Calculations on IrIn4 in Im-3m with optB88-vdW yield a V/N of 25.6 Å3/atom.